formula & space group & case & functional & remark & isotropic ⁶⁹Ga hyperfine coupling a [MHz] & axial ⁶⁹Ga hyperfine coupling b (A∥ = a + 2b) [MHz] \\
\hline
wurtzite GaN & P6$_{3}$mc, No. 186 & pair made of the Ga vacancy and As replacing N, charge -2, spin 1/2, about Cs symmetry, nucleus: Ga with 3 N at 1.94 to 1.97 Å and 1 As at 2.37 Å, 2.37 Å from the atom with the most spin & DFT-HSE06 & the isotropic part lacks core polarization & 73.7 & 10.5 \\
beta-Ga2O3 & C2/m & Zn on Ga's site, charge 0, spin 1/2, on the Ga site with 4 O at a mean 1.84 Å, about Cs symmetry, nucleus: Ga with 6 O at 1.94 to 2.09 Å, 3.71 Å from the atom with the most spin & r²SCAN on HSE06 geometries & the isotropic part lacks core polarization; in a test radical the isotropic part was over 25% off the all-electron value & -6.64 & 0.30 \\